HSE06 run on monoclinic Y4PAsSb2 in P2/m, monoclinic finished: density of states within about 0.2 eV of the Fermi level = 0.086 states/eV per atom
GGA-PBEsol run on Nb2C3 in Cmcm, on the lattice of Nb2B3 finished: density of states within about 0.2 eV of the Fermi level = 0.463 states/eV per atom
r²SCAN run on LaCoIn5 in P4/mmm, +0.75% shear strain between [100] and [001] finished: density of states within about 0.2 eV of the Fermi level = 0.369 states/eV per atom, energy relative to the unstrained cell = 0.137 meV/atom, shear stress = 0.248 GPa
GGA-PBEsol run on orthorhombic Ca2PtCuAl4 in Amm2, orthorhombic, lattice fixed to that of Ba2PtCuAl4 finished: density of states within about 0.2 eV of the Fermi level = 0.462 states/eV per atom, shear modulus (Hill average) = 21.68 GPa, Young's modulus (Hill average) = 48.78 GPa, Poisson's ratio (Hill average) = 0.125, longitudinal speed of sound in a polycrystal = 3.561 km/s, transverse speed of sound in a polycrystal = 2.331 km/s
MS-B86bl run on NbCu in P4/nmm finished: density of states within about 0.2 eV of the Fermi level = 0.963 states/eV per atom, mean Fermi velocity = 2.917 10⁵ m/s
GGA-PBEsol run on hexagonal YIrAl in P-62m, hexagonal finished: density of states within about 0.2 eV of the Fermi level = 0.724 states/eV per atom
GGA-PBEsol run on Mn2Rh3As in P-3m1, on the lattice of Mn2Rh3Sb finished: density of states within about 0.2 eV of the Fermi level = 0.613 states/eV per atom, spin polarisation near the Fermi level = 12.06 %, largest spin moment on one atom = 3.772 μB
optB88-vdW run on orthorhombic Ag5Pd3Al in Imm2, orthorhombic finished: density of states within about 0.2 eV of the Fermi level = 0.280 states/eV per atom
GAM run on trigonal Ti4TaCrB4 in P3m1, trigonal, lattice fixed to that of Ti4TaCrC4 finished: density of states within about 0.2 eV of the Fermi level = 0.666 states/eV per atom, spin polarisation near the Fermi level = 4.61 %, largest spin moment on one atom = 1.466 μB
rSCAN run on orthorhombic TiMo3 in Immm, orthorhombic finished: density of states within about 0.2 eV of the Fermi level = 0.629 states/eV per atom, mean Fermi velocity = 5.263 10⁵ m/s
HSE06 run on tetragonal Sc5Co4In in P4/mmm, tetragonal finished: density of states within about 0.2 eV of the Fermi level = 0.278 states/eV per atom, spin polarisation near the Fermi level = 10.01 %, largest spin moment on one atom = 1.659 μB
r²SCAN run on tetragonal Ti3Cu5 in P4/mmm, tetragonal finished: density of states within about 0.2 eV of the Fermi level = 0.451 states/eV per atom, spin polarisation near the Fermi level = -8.63 %, largest spin moment on one atom = 0.407 μB
LDA run on hexagonal RuPt2CoGe2 in P-6m2, hexagonal finished: density of states within about 0.2 eV of the Fermi level = 0.787 states/eV per atom
r²SCAN run on hexagonal ScNi3Si2 in P6/mmm, hexagonal, lattice fixed to that of YNi3Si2 finished: density of states within about 0.2 eV of the Fermi level = 0.680 states/eV per atom, largest spin moment on one atom = 0.001 μB
SG4 run on Rb2N2F in C2/m finished: density of states within about 0.2 eV of the Fermi level = 0.497 states/eV per atom
r²SCAN run on orthorhombic Fe4Pd3Pt2 in Imm2, orthorhombic finished: density of states within about 0.2 eV of the Fermi level = 0.643 states/eV per atom, spin polarisation near the Fermi level = -51.88 %, largest spin moment on one atom = 3.302 μB
PBEsol+SOC run on tetragonal YCoC in P42/mmc, tetragonal finished: density of states within about 0.2 eV of the Fermi level = 0.747 states/eV per atom, largest spin moment on one atom = 0.399 μB, largest orbital moment on one atom, in size = 0.013 μB
GGA-PBEsol run on MoP in P63/mmc finished: density of states within about 0.2 eV of the Fermi level = 0.417 states/eV per atom, mean Fermi velocity = 6.032 10⁵ m/s
r²SCAN run on orthorhombic Sc2Ni4SiGeC2 in Amm2, orthorhombic (remark: doubtful: the average over energy may be far from the value at the Fermi level itself, and can even change the other way) finished: density of states within about 0.2 eV of the Fermi level = 0.694 states/eV per atom
r2SCAN+SOC run on cubic HfMnRhFe in F-43m, cubic finished: density of states within about 0.2 eV of the Fermi level = 1.014 states/eV per atom, largest spin moment on one atom = 3.683 μB, largest orbital moment on one atom, in size = 0.052 μB
vdW-DF2 run on tetragonal Co2CuIn2 in I4/mmm, tetragonal, +2.4% axial strain in the [100] direction finished: density of states within about 0.2 eV of the Fermi level = 0.912 states/eV per atom, spin polarisation near the Fermi level = -60.74 %, largest spin moment on one atom = 1.381 μB
GGA-PBEsol run on rhombohedral CrB2 in R-3m, rhombohedral, -2.4% (10-10) biaxial strain finished: density of states within about 0.2 eV of the Fermi level = 0.389 states/eV per atom, energy relative to the unstrained cell = 21.11 meV/atom, mean in-plane stress, positive in tension = -19.12 GPa
N12 run on NbMnSb in P4/nmm finished: density of states within about 0.2 eV of the Fermi level = 0.915 states/eV per atom
GGA-PBEsol run on trigonal Zn2InSb2 in P-3m1, trigonal finished: density of states within about 0.2 eV of the Fermi level = 0.314 states/eV per atom